{"formula": "β-Ga2O3", "case": "complex formed by a Fe-on-Ga substitution and a Sn-on-Ga substitution (Fe_Ga–Sn_Ga), charge +1, spin 5/2, on the Ga site with 6 O at a mean 2.00 Å and the Ga site with 6 O at a mean 2.00 Å, about C1 symmetry, nucleus: O with 2 Ga at 1.84 to 1.95 Å and 1 Fe at 1.93 Å, 1.93 Å from the atom with the most spin", "xc": "HSE", "¹⁷O isotropic hyperfine coupling constant [MHz]": -13.5, "electron–nuclear dipolar coupling constant T for ¹⁷O (A∥ = A_iso + 2T) [MHz]": -2.60, "¹⁷O quadrupole coupling constant [MHz]": 4.21, "quadrupole asymmetry parameter": 0.70, "site spin magnetisation (Voronoi-cell integration) [electrons]": 0.154, "spin-up minus spin-down s occupation in the atom's PAW sphere [electrons]": 0.008}
{"formula": "CHCO adsorbate on Rh(100)", "xc": "r2SCAN+rVV10//rev-vdW-DF2", "remark": "the same calculation in rev-vdW-DF2 missed its lab check", "ΔEf (vs. CH4(g), H2O(g), H2(g)) [eV]": 2.38}
{"formula": "reaction AlH3(N(CH3)3)* → AlH3* + N(CH3)3* on Al-terminated Al3Ta(110) precovered with 7.2 Br per nm²", "case": "in-plane cell area 1.4 nm²", "xc": "r2SCAN+rVV10//rev-vdW-DF2", "remark": "the same calculation in rev-vdW-DF2 missed its lab check on clean surfaces' barriers; the layer has a lower arrangement that the search missed; the surface itself rearranges; may include a further rebuilding of the surface; the saddle is mainly another motion than the bond's breaking; it binds differently on the clean surface", "ΔΔE_TS (covered − clean, each vs. gas phase) [eV]": 0.62}
{"formula": "non-crystalline In–Ga–Zn oxide with [In]:[Ga]:[Zn] = 2:3:1", "case": "O atom (neighbours Ga at 1.82 Å (which has 4 O), Ga at 1.88 Å (4 O), In at 2.23 Å (6 O); 1.76 Å from the defect) at an O vacancy (charge +2; the missing O was bonded to 1 In and 2 Ga; nearest metals Ga at 1.9 Å, Ga at 2.3 Å, In at 2.5 Å, In at 3.0 Å and Ga at 3.2 Å)", "xc": "r²SCAN", "remark": "such values missed their lab check; a learned potential made the glass", "¹⁷O quadrupolar coupling constant C_Q [MHz]": 5.45, "η (EFG)": 0.48}
{"formula": "rearranged form of amorphous InGaZnO4 with OH, then modified (OH replaced by F: 6.9 per nm²)", "case": "recoil ejection of GaF from the surface, kick along the outward normal to the group GaF as a whole with ligands that it shared with its neighbours, which has 3 Ga-O, 1 Ga-F and 1 F-In bonds to the surface and whose Ga lies 1.70 Å below the highest atom, 1.16 nm² cell at 0 K", "xc": "r2SCAN+rVV10 on r2SCAN geometries", "remark": "not checked against measurements; a learned potential made the glass", "E_removal (neutral GaF to infinite separation, unrelaxed) [eV]": 9.67}
{"formula": "rhombohedral Bi2Se3", "case": "Sb-on-Se substitution (Sb_Se), Wyckoff position 6c, 3-fold coordinated by Bi, mean distance 2.85 Å, elemental reservoirs", "xc": "HSE", "remark": "an unsure finite-size correction; not checked against measurements", "formation energy in the +5 charge state with the Fermi level at the valence band maximum [eV]": -0.18}
{"formula": "gallium at the coincidence-lattice interface of copper (111) with the titanium-terminated (111) face of TiN", "case": "Γ = 1/0.66 atoms/nm², 4:3 interface supercell, twisted by 30°, TiN lattice strained -2.4% and -2.4%", "xc": "RPBE", "remark": "the same calculation in r2SCAN missed its lab check; an idealized interface, with no sites tried inside the TiN; the conductor would break within itself first", "Rice-Wang strengthening energy per solute atom (positive = strengthening, negative = embrittling), solute remaining on the TiN surface [eV]": 0.13}
{"formula": "SiH3N(CH3)2 on Si-terminated tetragonal WSi2(112) in the presence of preadsorbed bromine (6.4 × 10¹⁴ atoms/cm²)", "case": "in-plane cell area 1.24 nm²", "xc": "rev-vdW-DF2", "remark": "this method missed its lab check on clean surfaces; the surface itself rearranges; the layer has a lower arrangement that the search missed; it binds differently on the clean surface", "weakening of adsorption relative to the clean surface (positive if weaker) [eV]": 0.89}
{"formula": "substitutional Ge on the Ga site at the 180° domain wall lying in the (21-30) plane of wurtzite GaN", "case": "IDB* inversion domain boundary, kinks every 2½ unit cells, wall step by motion of these kinks, defect charge +1, 1 defect per 87 Å² of wall", "xc": "r2SCAN+rVV10", "remark": "not checked against measurements", "domain-wall motion barrier without the defect, for the same wall area [eV]": 1.138}
{"formula": "Si2N2O", "sg": "Cmc21", "case": "Al on Si's site next to N on O's site, charge 0, spin 1, about C1 symmetry, nucleus: N with 3 Si at 1.70 to 1.74 Å, 2.73 Å from the atom with the most spin", "xc": "HSE", "¹⁴N HFC principal value Aii (lowest in magnitude) [MHz]": 1.57, "¹⁴N A-tensor eigenvalue of intermediate magnitude [MHz]": 1.61, "¹⁴N hyperfine A-tensor eigenvalue with the largest absolute value [MHz]": 7.36, "core polarisation term of the ¹⁴N isotropic HFCC [MHz]": -1.73}
{"formula": "2H-AlN", "case": "complex formed by a Hf-on-Al substitution and a vacancy on the N sublattice (Hf_Al–V_N), charge +1, spin 1/2, about Cs symmetry, nucleus: Al with 4 N at 1.87 to 1.90 Å, 3.28 Å from the atom with the most spin, mean of 2 alike", "xc": "DD-PBE0 on HSE06 geometries", "²⁷Al nuclear quadrupole coupling constant (NQCC) [MHz]": -2.73, "site spin magnetisation (Voronoi-cell integration) [electrons]": 0.003}
{"formula": "gaseous MgS", "case": "name: magnesium monosulfide", "xc": "binary-encounter-Bethe (BEB) theory on Hartree-Fock orbitals with an ωB97M-V threshold", "remark": "this method missed its lab check", "peak value of the total electron ionisation cross-section Q_ion [Å²]": 10.3}
{"formula": "polar o-Hf0.5Zr0.5O2 with 6.25% of the cations replaced by Sr and 3.12% of the O sites left vacant as compensation", "case": "uniform cation-plane-crossing switching path through Pbcm (oxygen crosses), (111) film, ε_biax = +2%, one quasirandom Hf15Zr15Sr2O62 cell", "xc": "r2SCAN+rVV10", "remark": "not checked against measurements", "transition-state energy for polarization switching, relative to the initial polar state [meV per formula unit]": 140.5, "relative energy of the reversed state (initial state = 0, dopants not redistributed) [meV per formula unit]": 1.1, "half of the polarisation reversal 2P_s along the c-axis [μC/cm2]": 66.2, "out-of-plane spontaneous polarization [μC/cm2]": 37.5}
{"formula": "rutile GeO2", "sg": "P42/mnm", "case": "Ag migration by the interstitial mechanism, path: the lowest for long-range travel along one line, charge +1", "xc": "GGA-PBEsol", "remark": "a rival form or path lies close; not checked against measurements", "activation volume for migration (positive when the barrier increases with pressure) [Å³]": 1.9, "strain derivative of the migration barrier for biaxial strain in the (001) plane (tensile positive) [meV/%]": -50, "(∂Em/∂ε)_min over orientations, uniaxial stress along [100], tension positive [meV/%]": -50, "upper limit over orientations of the slope of hopping barrier versus tensile strain, uniaxial loading along [100] [meV/%]": 25}
{"formula": "the reaction CHC* → CH* + C* on Al-terminated NiAl(100)", "xc": "harmonic transition-state theory on optB88-vdW//rev-vdW-DF2", "remark": "the same calculation in rev-vdW-DF2 missed its lab check on barriers", "log10(k1/s⁻¹), forward step, T = 200 °C": -2.4, "log10(k1/s⁻¹), forward step, T = 300 °C": 0.3, "log10(k1/s⁻¹), forward step, T = 400 °C": 2.2, "log10 of the backward rate constant in site⁻¹ s⁻¹ at 300 °C and unit coverages": -7.1}
{"formula": "IrAl", "sg": "Pm-3m", "case": "Fe diffusion by exchange with a vacancy, replacing aluminum, with an aluminum-site vacancy as its partner", "xc": "PBEsol on r2SCAN geometries", "remark": "the same calculation in r2SCAN missed its lab check", "extrinsic diffusion activation energy (fixed vacancy concentration) [eV]": 2.87}
{"formula": "oxidative-addition channel of the gas-phase Ir(acac)(CO)2 + HBr reaction leading to IrH(acac)Br(CO)2", "case": "acac: acetylacetonate", "xc": "PW6B95-D3(BJ)//ωB97X-D3(BJ)", "remark": "the same calculation in ωB97M-V missed its lab check on activation energies", "298 K activation enthalpy for the singlet channel measured from the separated-reactant asymptote [kJ/mol]": 50.4}
{"formula": "SiO2 on the polar faces of 4H-SiC (model 4)", "case": "C atom (bonded to 1 F at 1.39 Å and 3 C at 1.55 to 1.64 Å; bonded to the added F; 1.0 Å into the 4H-SiC from the interface at the Si face (0001) of 4H-SiC) at a regular C-C bond with added 2 F (charge 0; 0.4 Å into the 4H-SiC from the interface at the Si face (0001) of 4H-SiC) in a stack", "xc": "HSE06 ΔSCF", "remark": "atoms' shifts narrowly missed their lab check; one small model of the interface; a bond of the stack has broken; the named bond stays whole, and another breaks", "shift in the carbon 1s core-electron binding energy from its mean inside the pristine 4H-SiC [eV]": 4.65}
{"formula": "ferroelectric LiTaO3", "sg": "R3c", "case": "Fe-on-Li substitution (Fe_Li)", "xc": "HSE", "remark": "this method missed its lab check on levels", "emission FWHM at 300 K for hole capture in charge state +1 [eV]": 0.69}
{"formula": "non-crystalline Si4O5N2", "case": "reaction Si-N + HBr → Si-Br + H-N of one molecule with one Si-N bond, reaction at one 1.75 Å bond selected for a low product state, where the attacked Si has 2 O and 2 N ligands and the departing N binds 3 Si at 88° and 137° to that bond", "xc": "r2SCAN+rVV10", "remark": "not checked against measurements; a learned potential made the glass", "energy of the pre-reaction complex relative to the gas-phase molecule and the bare glass [eV]": -0.29}
{"formula": "Ge_1 on Ta(110)", "xc": "r2SCAN+rVV10", "d(ad–Ta), shortest, most stable site [angstrom]": 2.51, "adsorption height at the most stable site, measured from the clean surface's topmost atom [angstrom]": 1.63, "Bader charge at the preferred adsorption site [e]": -0.85, "abs(μ_spin) on the adatom (Hirshfeld, lowest site) [μB]": 0.00}
{"formula": "C at the coincidence interface of Mo(110) with two sheets of graphene", "case": "one solute atom per 1.12 nm², matched at 16:22 surface cells, rotated by 6.2°, graphene strained by -0.1% and -2.6%", "xc": "rev-vdW-DF2", "remark": "the same calculation in r2SCAN missed its lab check; an idealized interface, with no sites tried inside the graphene", "Rice-Wang strengthening energy per solute atom (negative if embrittling) with the solute on the graphene fracture surface [eV]": 6.37}
{"formula": "rhombohedral perovskite LaAlO3", "case": "P_i migration, path: the lowest for long-range travel, charge -1", "xc": "r²SCAN", "remark": "rough, as the host's stress is far from linear; depends on the cell's size; a rival form or path lies close; not checked against measurements", "energy barrier to migration with the cell volume changed hydrostatically by -1.5% [eV]": 1.358, "energy barrier to migration with the cell volume changed hydrostatically by +1.5% [eV]": 1.132, "diffusion barrier for the most favourable orientation under uniaxial [100] loading, strain -1% [eV]": 1.394}
{"formula": "(110) surface of tungsten carrying 0.9 F per nm² on the terrace", "case": "etch step *WOF + *F → WOF2(g) (the W is an adatom, and takes F from the terrace), surface area of 1.13 nm² per cell", "xc": "r2SCAN+rVV10", "remark": "not checked against measurements", "surface reaction energy before product desorption [eV]": 0.37}